r2SCAN+rVV10 predicts that Cd₄GeSe₆ [Cc] has an energy above hull of 1 meV/atom, a cohesive energy of 2.94 eV/atom and a density of 5.69 g/cm³. Measurements on it find a density of 5.75 g/cm³ (monoclinic, calculated from X-ray cell). r2SCAN meta-GGA predicts that Hf₂Co₂Ga [P4/mbm] has a nearest neighbours (Co–Co) of 2.35 Å, a nearest neighbours (Hf–Co) of 2.58 Å and a nearest neighbours (Co–Ga) of 2.76 Å. r2SCAN meta-GGA gives Re2N [P63/mmc] an interband ε2 (3 eV) of 18 and an interband ε2 (5 eV) of 17. r2SCAN meta-GGA predicts that YAlCO [R3̄m] has a volume of 13.4 Å³ per atom. r2SCAN meta-GGA gives Na3PaTi2S6 [C2/m] a net magnetic moment of 0.00 μB per atom. r2SCAN+rVV10 gives Ra₃ThTe₇ [Imm2] a field gradient Vzz (Th) of -8.26 ×10²¹ V/m², a field gradient's asymmetry (Th) of 0.19, a quadrupole coupling size (Th) of 621 MHz and a highest NQR line (Th) of 185 MHz. r2SCAN+U gives BiNiRhO₆ [P4₂nm] a mean Bader basin volume (Bi) of 13.0 Å³, a mean Bader basin volume (Ni) of 8.5 Å³, a mean Bader basin volume (Rh) of 10.3 Å³ and a mean Bader basin volume (O) of 11.9 Å³. r2SCAN meta-GGA predicts that BaCaGeO₄ [P2₁/m] has a mean electron effective mass of 0.48 electron masses. HSE06 hybrid DFT gives AgAuH₂F₈ [C2/m] a theoretical band gap of 1.94 eV. r2SCAN meta-GGA predicts that Co4Ni7Cu [P-3m1] has a theoretical band gap of 0.00 eV. r2SCAN meta-GGA gives VPd₄Al [P4/mmm] a permittivity at 633 nm (ε1) of -10 and a permittivity at 633 nm (ε2) of 19. r2SCAN+U gives VPO4 [P63mc] a nearest neighbours (P–O) of 1.52 Å and a nearest neighbours (V–O) of 1.87 Å. HSE06 hybrid DFT predicts that BiIn₂Te₄ [P4/nnc] has a theoretical least direct gap of 1.61 eV, a theoretical band gap with spin-orbit coupling of 1.22 eV and a theoretical least direct gap with spin-orbit coupling of 1.31 eV. r2SCAN meta-GGA predicts that Pd2ZrGa [Pmmn] has a field gradient Vzz (Pd) of -2.83 ×10²¹ V/m², a field gradient's asymmetry (Pd) of 0.17, a quadrupole coupling size (Pd) of 45.2 MHz, a highest NQR line (Pd) of 13.5 MHz, a field gradient Vzz (Zr) of -2.26 ×10²¹ V/m² and a field gradient's asymmetry (Zr) of 0.07. r2SCAN+rVV10 predicts that Cs₂SnSe₄ [C2/m] has a field gradient Vzz (Sn) of -14.0 ×10²¹ V/m² and a field gradient's asymmetry (Sn) of 0.31. r2SCAN meta-GGA gives Y₂Cu₂Al [Immm] an interband ε2 (0.5 eV) of 66, an interband ε2 (0.75 eV) of 46, an interband ε2 (1 eV) of 41, an interband ε2 (1.25 eV) of 35, an interband ε2 (1.5 eV) of 26 and an interband ε2 (2 eV) of 12.